Relaxed structures from a DFT study of these cases:
- an O vacancy with added F near the interface of Al2O3 on In-terminated InP(001)
- an O vacancy near the interface of Al2O3 on In-terminated InP(001)

They can include metastable forms and reference structures, such as a clean host or a free molecule. Learned potentials proposed many of the starting structures, and made any amorphous part.

A periodic cell (Al58FH2In56O97P48, net moment 1 μB), relaxed in r2SCAN:
262
Lattice="11.8136 0 0 0 11.8136 0 0.3338 0.4991 31.6408" pbc="T T T"
In 6.482 5.752 0
In 0.533 0.156 0.083
In 9.001 3.075 0.144
O 7.9 10.851 0.12
In 2.786 3.329 0.216
In 11.51 6.325 0.171
In 6.076 0.055 0.428
In 8.94 9.247 0.938
In 2.958 9.101 1.003
P 4.54 4.78 1.525
P 7.426 1.797 1.686
P 10.302 4.666 1.688
P 1.568 1.742 1.817
P 1.372 7.425 1.832
P 7.325 7.506 1.772
P 10.667 10.802 1.858
P 4.565 10.659 2.038
In 5.908 3.296 3.126
In 8.977 0.329 3.192
In 11.836 3.218 3.178
In 3.077 6.083 3.204
In 8.861 6.106 3.249
In 0.065 9.124 3.308
In 2.989 0.35 3.384
In 5.986 9.009 3.371
P 4.561 1.799 4.727
P 10.381 1.794 4.731
P 1.56 4.636 4.673
P 7.393 4.652 4.722
P 10.379 7.594 4.699
P 7.52 10.589 4.67
P 4.429 7.595 4.768
P 1.569 10.572 4.777
In 6.015 0.241 6.159
In 11.852 0.26 6.17
In 3.019 3.2 6.203
In 8.894 3.217 6.216
In 0.088 6.136 6.156
In 5.956 6.137 6.211
In 8.942 9.1 6.185
In 3.016 9.11 6.262
P 1.539 1.707 7.65
P 7.445 7.635 7.649
P 7.454 1.708 7.681
P 4.486 4.668 7.681
P 10.41 4.684 7.655
P 1.524 7.614 7.678
P 4.526 10.599 7.666
P 10.404 10.58 7.654
In 3.015 0.241 9.139
In 8.936 0.228 9.147
In 5.969 3.192 9.146
In 11.872 3.176 9.126
In 3.015 6.144 9.143
In 8.934 6.167 9.127
In 5.977 9.1 9.144
In 11.861 9.102 9.143
P 4.484 1.725 10.607
P 10.42 1.693 10.62
P 1.526 4.667 10.587
P 7.459 4.686 10.595
P 4.514 7.595 10.609
P 10.399 7.624 10.625
P 1.52 10.582 10.609
P 7.458 10.565 10.611
In 2.985 9.058 12.03
In 11.869 0.216 12.147
In 5.989 0.256 12.061
In 3.007 3.217 12.065
In 8.943 3.204 12.055
In 6.002 6.142 12.119
In 11.872 6.119 12.084
In 8.912 9.086 12.104
P 4.481 10.54 13.432
P 7.453 1.764 13.516
P 1.555 7.576 13.545
P 1.532 1.781 13.552
P 4.507 4.646 13.57
P 10.41 4.646 13.568
P 7.491 7.59 13.623
P 10.354 10.544 13.603
In 3.054 0.241 14.883
In 8.912 0.324 15.034
In 3.052 6.135 15.035
In 11.811 8.961 15.026
In 5.955 9.151 14.953
In 5.946 3.137 15.062
In 11.864 3.201 15.106
In 8.944 6.042 15.114
P 1.439 10.649 16.227
P 7.29 10.737 16.418
P 4.7 1.389 16.471
P 4.612 7.599 16.492
P 10.412 1.706 16.553
P 7.42 4.593 16.62
P 1.573 4.719 16.575
P 10.49 7.402 16.647
In 3.17 3.015 17.494
In 2.97 9.153 17.508
In 8.9 9.162 17.494
In 6.409 6.497 17.973
In 8.937 3.08 18.099
In 11.734 11.774 18.054
In 0.428 6.236 18.396
O 1.417 8.04 18.417
O 9.987 10.637 18.509
In 6.338 12.033 18.548
O 7.436 8.143 18.677
F 1.528 2.226 18.813
O 7.904 1.552 19.158
O 4.388 3.238 19.16
H 9.719 4.158 19.214
O 2.525 10.291 19.263
O 3.307 5.927 19.658
O 4.553 0.5 19.825
Al 1.297 9.104 19.813
O 7.625 10.691 19.784
O 0.574 4.663 19.925
O 6.013 5.792 19.947
O 5.095 9.572 19.862
Al 4.546 4.773 19.964
Al 6.766 9.166 19.986
Al 9.418 10.733 20.166
Al 1.061 3.012 20.287
Al 3.873 10.72 20.317
O 11.693 9.84 20.439
O 11.656 7.128 20.587
Al 4.402 2.144 20.72
Al 7.981 1.485 20.952
O 11.393 2.381 21.004
O 6.247 2.173 21.131
Al 3.034 6.8 21.108
O 2.262 8.341 21.111
O 2.54 2.904 21.231
O 9.646 0.395 21.252
O 9.355 9.397 21.304
Al 0.345 5.656 21.362
O 7.01 8.135 21.44
Al 6.09 6.636 21.544
Al 10.959 8.54 21.519
O 4.71 3.985 21.568
O 8.533 3.079 21.702
O 3.093 10.643 22.005
Al 10.245 3.325 22.101
Al 6.628 3.672 22.132
O 2.02 5.663 22.106
Al 11.268 0.907 22.151
O 4.447 6.834 22.155
O 7.381 12.068 22.203
O 4.248 1.151 22.355
O 10.877 4.951 22.382
O 1.192 0.882 22.649
Al 3.017 4.086 22.562
O 6.862 5.409 22.563
Al 8.386 8.511 22.601
Al 2.103 9.241 22.645
O 9.869 7.475 22.668
Al 5.935 1.079 22.822
O 0.302 8.999 22.867
Al 2.832 12.092 23.032
Al 8.885 11.537 23.113
O 10.888 2.272 23.41
O 10.754 11.448 23.351
O 6.45 2.684 23.587
Al 10.199 6.089 23.669
O 1.57 3.731 23.77
O 2.874 8.126 23.811
O 8.522 9.935 23.775
O 4.092 4.729 23.865
Al 3.769 6.558 23.964
O 7.582 7.684 24.024
Al 1.141 2.038 24.057
Al 11.767 10.231 24.085
O 8.767 1.133 24.229
Al 7.185 6.005 24.245
O 1.787 10.386 24.296
O 8.895 5.194 24.433
O 6.105 0.432 24.591
O 2.792 1.25 24.567
O 11.688 6.359 24.613
Al 7.246 1.766 24.844
Al 1.144 5.11 24.88
O 5.276 6.816 24.853
Al 10.24 1.656 25.152
Al 8.175 8.937 25.256
Al 2.405 8.998 25.275
O 12.036 1.457 25.431
Al 4.993 4.579 25.382
O 6.742 4.761 25.426
O 2.583 5.954 25.392
O 6.351 9.564 25.547
O 10.958 9.574 25.486
O 9.438 7.576 25.737
Al 8.474 4.15 25.903
Al 11.36 7.771 25.884
O 10.177 3.337 25.981
Al 5.402 8.161 26.027
Al 3.7 1.402 26.095
O 4.604 2.973 26.127
Al 6.065 11.227 26.062
O 7.781 2.525 26.282
O 1.24 8.329 26.391
O 3.735 8.749 26.383
O 9.716 0.484 26.528
O 1.021 4.276 26.46
O 4.551 11.798 26.747
O 8.563 9.726 26.872
Al 10.238 10.531 26.927
Al 0.74 0.991 27.024
O 4.484 5.333 27.015
Al 2.606 5.09 27.154
O 11.091 6.55 27.211
Al 9.326 6.656 27.237
O 6.547 7.463 27.235
O 2.383 1.453 27.316
Al 11.386 3.611 27.258
O 12.062 11.188 27.253
O 8.642 5.062 27.442
O 6.925 12.093 27.398
Al 8.4 1.306 27.62
Al 2.595 8.087 27.764
Al 4.817 3.65 27.892
O 11.523 2.013 28.057
O 1.918 6.428 28.116
Al 7.636 8.872 28.237
Al 5.546 6.34 28.27
O 3.076 3.797 28.377
O 10.791 9.462 28.444
Al 5.381 12.147 28.535
O 4.89 2.065 28.6
O 6.156 4.639 28.647
Al 12.08 6.151 28.578
O 4.143 7.54 28.567
O 8.836 7.496 28.647
O 6.058 9.71 28.585
O 8.566 2.697 28.783
O 11.66 4.449 28.834
Al 0.41 10.379 28.788
Al 7.885 4.278 28.916
O 2 9.53 28.863
Al 3.072 1.933 28.954
O 9.211 12.14 29.055
O 3.683 11.957 29.343
Al 10.662 1.239 29.437
Al 5.172 8.576 29.563
Al 9.991 8.421 29.685
O 8.444 9.555 29.748
O 11.472 7.147 29.812
O 6.147 7.128 29.914
O 11.801 11.729 29.907
Al 3.023 10.513 29.979
Al 8.046 11.221 30.011
O 6.447 12.032 30.016
O 1.74 2.168 30.145
Al 0.573 3.511 30.187
O 8.139 4.871 30.611
O 10.92 2.501 30.737
O 4.185 9.395 30.716
H 4.29 2.988 30.859
O 1.299 4.763 31.19
O 10.352 8.458 31.436
O 2.116 10.845 31.437

A periodic cell (Al58FH2In56O97P48, charge -1), relaxed in r2SCAN:
262
Lattice="11.8136 0 0 0 11.8136 0 0.3338 0.4991 31.6408" pbc="T T T"
In 0.536 0.162 0.082
In 9.001 3.09 0.139
O 7.907 10.857 0.117
In 2.785 3.348 0.216
In 11.515 6.335 0.159
In 6.085 0.061 0.434
In 8.951 9.256 0.938
In 2.965 9.105 1.001
P 4.549 4.791 1.518
P 7.435 1.808 1.681
P 10.31 4.676 1.679
P 1.577 1.75 1.81
P 1.38 7.428 1.824
P 7.333 7.514 1.764
P 10.677 10.811 1.853
P 4.571 10.662 2.034
In 5.921 3.309 3.123
In 8.992 0.342 3.191
In 0.034 3.229 3.174
In 3.092 6.094 3.202
In 8.874 6.118 3.244
In 0.08 9.134 3.303
In 3 0.361 3.381
In 6 9.018 3.369
P 4.578 1.807 4.715
P 10.398 1.804 4.725
P 1.579 4.643 4.66
P 7.411 4.662 4.714
P 10.395 7.604 4.686
P 7.539 10.597 4.657
P 4.447 7.602 4.761
P 1.585 10.58 4.77
In 0.111 6.149 6.145
In 6.038 0.252 6.153
In 11.873 0.272 6.173
In 3.04 3.21 6.198
In 8.915 3.231 6.216
In 5.979 6.149 6.214
In 8.966 9.113 6.181
In 3.035 9.12 6.261
P 1.566 1.719 7.639
P 10.441 4.697 7.637
P 7.474 7.647 7.639
P 4.552 10.609 7.648
P 10.426 10.591 7.648
P 7.476 1.717 7.668
P 4.509 4.673 7.669
P 1.544 7.62 7.665
In 3.046 0.251 9.134
In 5.993 3.198 9.144
In 11.902 3.195 9.124
In 3.037 6.148 9.138
In 8.978 6.186 9.121
In 6.008 9.118 9.139
In 11.885 9.11 9.144
In 8.96 0.244 9.15
P 4.513 1.728 10.601
P 10.453 1.711 10.6
P 1.558 4.676 10.586
P 7.506 4.688 10.56
P 4.543 7.603 10.577
P 10.431 7.638 10.626
P 1.556 10.588 10.588
P 7.48 10.582 10.603
In 3.022 9.061 12.019
In 11.901 0.225 12.133
In 6.019 0.27 12.081
In 3.023 3.204 12.074
In 8.982 3.222 12.055
In 11.916 6.138 12.102
In 6.057 6.156 12.074
In 8.946 9.118 12.113
P 4.508 10.54 13.428
P 7.519 1.756 13.51
P 4.588 4.634 13.506
P 1.58 7.624 13.546
P 1.554 1.767 13.559
P 10.432 4.673 13.56
P 7.502 7.61 13.585
P 10.387 10.585 13.583
In 3.174 6.183 14.923
In 2.995 11.946 14.912
In 6.035 3.156 15.04
In 6.01 9.179 14.962
In 8.998 0.364 15.1
In 11.744 3.088 15.101
In 9.019 6.151 15.111
In 11.826 9.031 15.071
P 1.779 4.553 16.329
P 4.817 1.292 16.374
P 1.345 10.746 16.374
P 7.379 10.71 16.435
P 4.631 7.619 16.484
P 7.5 4.611 16.591
P 10.6 7.4 16.636
P 10.536 1.582 16.689
In 3.284 2.86 17.404
In 2.909 9.159 17.444
In 9.033 9.144 17.504
In 6.464 6.501 17.921
In 8.998 3.021 18.069
In 1.312 5.832 18.381
O 1.501 7.836 18.376
In 6.304 12.048 18.489
O 9.952 10.643 18.626
F 1.569 2.412 18.722
O 7.443 8.157 18.657
In 11.983 11.61 18.932
O 7.855 1.544 19.172
O 4.38 3.183 19.152
H 9.611 4.089 19.297
O 2.433 10.112 19.284
O 3.223 5.841 19.656
O 4.469 0.433 19.81
Al 1.257 8.771 19.841
O 7.457 10.709 19.834
Al 4.546 4.717 19.936
O 5.944 5.814 19.913
Al 6.689 9.133 19.948
O 5.005 9.457 19.867
O 0.609 4.633 19.967
Al 9.205 10.791 20.174
Al 1.044 2.942 20.285
Al 3.792 10.631 20.287
O 11.776 9.752 20.397
Al 4.341 2.069 20.709
O 11.822 7.222 20.708
Al 7.913 1.507 20.962
O 11.345 2.439 21.033
O 6.18 2.166 21.147
O 2.355 8.278 21.148
O 2.533 2.852 21.231
Al 3.059 6.731 21.16
O 9.559 0.426 21.283
O 9.352 9.467 21.324
Al 0.338 5.666 21.367
O 7.01 8.127 21.418
Al 6.093 6.626 21.52
Al 10.956 8.586 21.535
O 4.675 4.006 21.564
O 8.467 3.094 21.738
O 3.054 10.629 21.997
Al 11.244 0.925 22.112
Al 10.191 3.351 22.116
Al 6.586 3.669 22.143
O 2.029 5.618 22.129
O 4.466 6.793 22.174
O 7.33 12.083 22.232
O 4.204 1.126 22.372
O 10.841 4.982 22.368
Al 3.012 4.048 22.567
O 6.852 5.408 22.556
Al 8.368 8.544 22.586
Al 2.103 9.222 22.628
O 1.162 0.886 22.669
O 9.855 7.513 22.655
Al 5.884 1.077 22.842
O 0.307 9.05 22.878
Al 8.863 11.563 23.101
Al 2.789 12.057 23.05
O 10.736 11.474 23.341
O 10.852 2.29 23.419
O 6.39 2.692 23.607
Al 10.181 6.123 23.656
O 1.558 3.723 23.779
O 2.871 8.125 23.82
O 8.5 9.961 23.776
O 4.082 4.706 23.884
Al 3.764 6.544 23.982
O 7.577 7.701 24.015
Al 1.121 2.038 24.061
Al 11.776 10.284 24.086
O 8.736 1.143 24.241
Al 7.159 6.025 24.237
O 1.806 10.422 24.309
O 8.885 5.221 24.433
O 6.066 0.445 24.619
O 2.772 1.247 24.58
O 11.68 6.375 24.598
O 5.28 6.834 24.843
Al 7.217 1.776 24.85
Al 1.13 5.116 24.869
Al 10.222 1.667 25.138
Al 8.168 8.955 25.244
Al 2.407 9.017 25.27
O 12.016 1.465 25.437
Al 4.999 4.525 25.377
O 6.736 4.767 25.416
O 2.569 5.958 25.389
O 10.961 9.601 25.478
O 6.345 9.575 25.552
O 9.44 7.599 25.724
Al 8.466 4.163 25.892
Al 11.359 7.792 25.867
O 10.162 3.348 25.981
Al 5.399 8.169 26.02
Al 3.689 1.384 26.098
O 4.612 2.943 26.142
Al 6.057 11.232 26.079
O 7.764 2.54 26.284
O 1.238 8.344 26.384
O 3.733 8.757 26.381
O 9.707 0.497 26.529
O 1.007 4.286 26.455
O 4.54 11.789 26.774
O 8.558 9.737 26.867
Al 10.232 10.545 26.92
Al 0.731 1.003 27.024
O 4.481 5.319 26.996
Al 2.6 5.093 27.141
O 11.088 6.567 27.196
Al 9.324 6.671 27.22
O 6.544 7.467 27.227
O 2.377 1.453 27.323
Al 11.374 3.618 27.253
O 12.057 11.2 27.254
O 8.635 5.078 27.432
O 6.918 12.105 27.409
Al 8.394 1.319 27.617
Al 2.59 8.092 27.753
Al 4.809 3.648 27.896
O 11.517 2.024 28.06
O 1.913 6.433 28.105
Al 7.633 8.879 28.229
Al 5.543 6.339 28.254
O 3.066 3.802 28.369
O 10.786 9.473 28.438
Al 5.372 12.155 28.547
O 4.883 2.072 28.622
O 6.151 4.643 28.64
Al 12.074 6.16 28.563
O 4.139 7.536 28.555
O 8.835 7.505 28.635
O 6.052 9.711 28.579
O 8.565 2.711 28.779
O 11.65 4.46 28.828
Al 0.406 10.388 28.784
Al 7.884 4.292 28.907
O 1.995 9.534 28.858
Al 3.064 1.937 28.958
O 9.206 12.153 29.058
Al 10.658 1.247 29.438
O 3.675 11.963 29.356
Al 5.166 8.574 29.552
Al 9.988 8.429 29.676
O 8.439 9.561 29.741
O 11.469 7.155 29.8
O 6.143 7.129 29.902
O 11.798 11.737 29.906
Al 3.017 10.513 29.977
Al 8.045 11.227 30.009
O 6.442 12.03 30.023
O 1.732 2.176 30.143
Al 0.568 3.522 30.18
O 8.14 4.886 30.601
O 10.916 2.513 30.733
O 4.18 9.391 30.707
H 4.279 3.017 30.842
O 1.297 4.775 31.179
O 10.357 8.471 31.424
O 2.111 10.842 31.436
In 6.818 6.264 31.634

A periodic cell (Al58FH2In56O97P48, charge +1), relaxed in HSE06:
262
Lattice="11.8136 0 0 0 11.8136 0 0.3338 0.4991 31.6408" pbc="T T T"
In 6.455 5.745 0.015
In 0.523 0.129 0.104
O 7.886 10.818 0.12
In 8.99 3.087 0.173
In 2.772 3.33 0.244
In 11.48 6.351 0.201
In 6.081 0.032 0.431
In 2.946 9.096 0.992
In 8.927 9.232 0.959
P 4.53 4.763 1.541
P 7.416 1.782 1.689
P 10.296 4.67 1.702
P 1.548 1.728 1.818
P 1.362 7.433 1.844
P 7.312 7.49 1.786
P 10.647 10.787 1.874
P 4.551 10.649 2.032
In 5.897 3.274 3.134
In 8.959 0.32 3.203
In 11.823 3.208 3.184
In 3.059 6.075 3.208
In 8.845 6.097 3.264
In 0.05 9.118 3.326
In 2.975 0.339 3.38
In 5.966 9.002 3.37
P 4.533 1.791 4.727
P 10.358 1.791 4.728
P 1.538 4.634 4.672
P 7.371 4.643 4.722
P 10.355 7.592 4.706
P 7.493 10.583 4.67
P 4.408 7.59 4.761
P 1.549 10.575 4.778
In 5.985 0.234 6.156
In 11.824 0.258 6.163
In 2.992 3.195 6.199
In 8.869 3.211 6.21
In 5.93 6.131 6.202
In 11.876 6.132 6.153
In 8.914 9.098 6.184
In 2.991 9.103 6.251
P 1.498 1.71 7.641
P 10.378 4.682 7.645
P 7.413 7.631 7.64
P 10.373 10.585 7.649
P 7.419 1.709 7.671
P 4.455 4.669 7.67
P 1.495 7.617 7.667
P 4.491 10.595 7.656
In 2.964 0.231 9.111
In 8.899 0.233 9.132
In 5.937 3.193 9.129
In 11.835 3.182 9.115
In 2.984 6.147 9.124
In 8.899 6.161 9.108
In 5.937 9.091 9.126
In 11.829 9.104 9.126
P 4.415 1.735 10.565
P 10.37 1.71 10.608
P 1.487 4.682 10.569
P 7.421 4.69 10.582
P 4.476 7.593 10.599
P 10.362 7.626 10.599
P 1.49 10.57 10.605
P 7.413 10.567 10.585
In 5.9 0.246 11.987
In 2.97 3.239 12.036
In 8.898 3.218 12.05
In 2.945 9.036 12.031
In 11.828 0.228 12.099
In 5.964 6.141 12.102
In 11.837 6.136 12.059
In 8.859 9.074 12.061
P 7.301 1.802 13.433
P 4.436 10.537 13.419
P 1.479 1.805 13.514
P 10.318 10.54 13.538
P 4.469 4.65 13.56
P 10.356 4.699 13.551
P 1.525 7.549 13.567
P 7.44 7.6 13.602
In 3.049 0.313 14.814
In 8.719 0.267 14.81
In 5.901 9.135 14.938
In 11.835 3.264 15.041
In 11.722 8.919 14.981
In 5.852 3.138 15.093
In 3.02 6.082 15.063
In 8.94 6.132 15.125
P 1.423 10.661 16.122
P 10.116 1.815 16.243
P 7.307 10.677 16.396
P 4.68 1.318 16.461
P 4.539 7.622 16.508
P 1.662 4.538 16.645
P 7.367 4.647 16.582
P 10.539 7.399 16.665
In 11.429 11.857 17.361
In 8.932 9.131 17.49
In 2.945 9.243 17.506
In 3.165 2.739 17.774
In 8.825 3.104 18.034
In 6.335 6.483 17.986
O 1.399 8.145 18.431
O 10.112 10.706 18.431
F 0.302 1.897 18.501
In 0.988 6.14 18.52
In 6.47 11.9 18.537
O 7.443 8.087 18.654
O 4.694 3.4 19.038
O 7.891 1.548 19.156
H 9.742 4.006 19.189
O 2.579 10.375 19.282
O 3.04 6.019 19.664
O 7.825 10.596 19.729
O 4.781 0.498 19.81
O 2.513 2.198 19.798
Al 1.301 9.228 19.816
Al 0.86 2.756 19.905
Al 4.311 4.823 19.941
O 5.205 9.631 19.865
O 0.618 4.512 19.973
O 5.763 5.865 19.97
Al 6.862 9.139 19.975
Al 9.686 10.628 20.156
Al 3.972 10.769 20.315
O 11.625 9.865 20.429
Al 4.37 2.185 20.52
O 11.769 7.072 20.627
Al 8.019 1.482 20.911
O 11.424 2.306 21.052
O 2.267 8.458 21.124
O 6.256 2.45 21.187
Al 2.923 6.874 21.186
O 9.406 9.284 21.265
O 9.689 12.136 21.283
O 3.876 3.843 21.375
Al 0.338 5.561 21.364
O 7.021 8.095 21.435
Al 6.03 6.646 21.541
Al 11.008 8.455 21.54
O 8.681 3.042 21.714
O 3.172 10.702 22.026
Al 10.376 3.278 22.146
O 7.358 0.355 22.154
Al 11.32 0.87 22.196
Al 7.061 3.67 22.233
O 1.949 5.723 22.204
O 4.384 6.803 22.163
O 4.239 1.289 22.253
O 10.899 4.916 22.429
O 6.832 5.401 22.541
O 1.267 0.95 22.624
Al 8.422 8.475 22.573
O 9.904 7.429 22.676
Al 2.138 9.322 22.684
Al 5.926 1.247 22.764
Al 2.973 4.3 22.775
O 0.332 9.007 22.855
Al 2.911 0.372 22.98
Al 8.903 11.541 23.045
O 10.805 11.432 23.369
O 10.969 2.243 23.46
O 6.581 2.739 23.632
Al 10.195 6.073 23.711
O 8.537 9.936 23.709
O 1.598 3.723 23.79
O 2.916 8.175 23.82
O 4.212 4.798 23.885
Al 3.817 6.633 24.031
O 7.625 7.685 24.005
Al 1.163 2.014 24.095
Al 11.772 10.195 24.104
O 8.818 1.098 24.207
Al 7.156 6.036 24.266
O 1.773 10.379 24.312
O 8.865 5.152 24.392
O 6.087 0.473 24.544
O 2.836 1.26 24.558
O 11.678 6.346 24.65
Al 7.305 1.712 24.844
Al 1.135 5.135 24.917
O 5.337 6.903 24.857
Al 10.265 1.636 25.186
Al 8.205 8.949 25.228
Al 2.41 9.016 25.293
Al 5.028 4.556 25.431
O 2.603 5.952 25.36
O 12.066 1.442 25.466
O 6.754 4.798 25.46
O 6.379 9.594 25.533
O 10.956 9.551 25.499
O 9.447 7.54 25.726
Al 8.486 4.145 25.908
Al 11.363 7.764 25.913
O 10.207 3.344 25.976
Al 6.064 11.257 26.023
Al 3.71 1.402 26.115
O 4.609 2.972 26.141
Al 5.424 8.217 26.069
O 7.825 2.512 26.256
O 1.251 8.317 26.39
O 3.741 8.765 26.391
O 9.724 0.476 26.538
O 1.043 4.277 26.466
O 4.558 11.794 26.734
O 8.584 9.71 26.852
Al 10.248 10.523 26.945
O 4.483 5.337 27.015
Al 0.747 0.982 27.066
Al 2.618 5.082 27.184
O 11.096 6.558 27.241
Al 9.331 6.655 27.249
O 6.558 7.476 27.248
O 2.392 1.45 27.325
Al 11.402 3.609 27.271
O 12.062 11.18 27.272
O 8.655 5.058 27.445
O 6.929 12.105 27.363
Al 8.406 1.307 27.629
Al 2.598 8.092 27.773
Al 4.819 3.645 27.918
O 11.516 2.011 28.066
O 1.921 6.43 28.115
Al 7.643 8.877 28.225
Al 5.556 6.348 28.278
O 3.087 3.795 28.386
O 10.796 9.457 28.453
Al 5.391 12.136 28.531
O 4.891 2.054 28.597
O 6.157 4.645 28.639
Al 12.088 6.151 28.608
O 4.15 7.543 28.555
O 8.836 7.497 28.649
O 6.057 9.707 28.571
O 8.547 2.7 28.768
O 11.683 4.444 28.837
Al 0.406 10.378 28.812
Al 7.885 4.279 28.927
O 1.998 9.53 28.863
Al 3.078 1.924 28.974
O 9.208 12.151 29.062
O 3.695 11.946 29.333
Al 10.659 1.244 29.455
Al 5.177 8.576 29.56
Al 9.984 8.421 29.689
O 8.446 9.562 29.721
O 11.478 7.146 29.837
O 6.133 7.122 29.924
O 11.787 11.728 29.922
Al 3.029 10.51 29.974
Al 8.05 11.219 30.014
O 6.456 12.03 30.01
O 1.72 2.143 30.131
Al 0.572 3.497 30.204
O 8.116 4.858 30.627
O 10.896 2.517 30.738
O 4.182 9.386 30.709
H 4.237 2.994 30.841
O 1.3 4.741 31.201
O 10.327 8.459 31.436
O 2.115 10.84 31.422
